WC predicts that Al4N3Sb (Cm, No. 8) has a N(E) within ~0.2 eV of E_F of 0.248 states/eV per atom.